Simulation summary

HfCo4Pt (space group F-43m)
functional: DFT-PBEsol
magnetic moment per atom: 0.92 μ_B/atom

Ru₂WTi₃ (space group P4/mmm)
functional: DFT-PBEsol
average volume per atom: 14.6 A^3/atom

BiAcRb₂S₄ (space group P2/m), at 2 GPa
functional: DD-RSH-CAM
calculated lowest direct bandgap: 3.385 eV

WTi₃N₂ (space group Imma)
functional: r2SCAN+SOC
N(E) within ~0.4 eV of EF: 0.599 states/eV per atom

InGa5As6 (space group R3)
functional: mBJ
hole effective mass mh* harmonically averaged over directions: 0.202 m_0

AlGa₂BSb₄ (space group P3m1)
functional: MACE-MPA-0 (machine-learned potential)
average volume per atom: 26.8 A^3/atom

Ni₂ZnCa₂ (space group Immm)
functional: PBEsol+DMFT
calculated band-gap energy: 0.00 eV

Al₄CuSi (space group I4₁/amd)
functional: DFT-PBEsol
compression modulus: 90 GPa

magnesium thioaluminate (space group P4̄2m)
functional: DFT (LDA)
formation energy per atom: -1.28 eV/atom

Bi₂SO₆ (space group C2/c)
functional: MACE-MPA-0+D3(BJ) (machine-learned potential)
remark: without LO-TO splitting
highest optical phonon frequency at Γ: 1063 cm^-1

Cd4SSeTe2 (space group I-42m)
functional: revPBE0
second-order elastic constant C44: 21.49 GPa
Poisson's ratio from the Hill-averaged bulk and shear moduli: 0.339
speed of sound (longitudinal, polycrystalline): 3.479 km/s
S-wave velocity of the polycrystalline material: 1.718 km/s
Debye temperature derived from elastic moduli: 181.5 K

B₂Al₂NAsP₂ (space group C2)
functional: DFT-PBEsol
average volume per atom: 13.6 A^3/atom

zinc(II) sulfide (space group I4/m)
functional: DFT-PBEsol
static dielectric constant κ: 7.8
measured: ZnS (phase not stated): static permittivity 8.7

TiAg₂BaF₈ (space group P2/m)
functional: optB88-vdW
average volume per atom: 16.1 A^3/atom

K2GaF5 (space group P4/mmm)
functional: HISS
average volume per atom: 17.3 A^3/atom

InGa₃P₂Bi₂ (space group Amm2)
functional: DFT-r2SCAN
average volume per atom: 27.1 A^3/atom